Computed values

ωB97M-V//ωB97X-D3(BJ) gives the gas-phase reaction SiH2ClBr⁻ → SiH2Cl⁻ + Br (remark: not checked against measurements) an E_diss at 0 K of 2.51 eV.
ωB97M-V//ωB97X-D3(BJ) predicts that C2F3I⁺ → CF2CI⁺ + F (gas phase) (parent molecule: trifluoroiodoethylene) (remark: not checked against measurements) has an E_diss at 0 K of 4.57 eV.
ωB97M-V//ωB97X-D3(BJ) predicts that the gas-phase reaction ReS2⁻ → ReS⁻ + S (remark: not checked against measurements) has an E_diss at 0 K of 5.50 eV.
ωB97M-V//ωB97X-D3(BJ) predicts that the gas-phase dissociation TiCl(OMe)⁻ → Ti(OMe)⁻ + Cl (remark: not checked against measurements) has an E_diss at 0 K of 5.45 eV.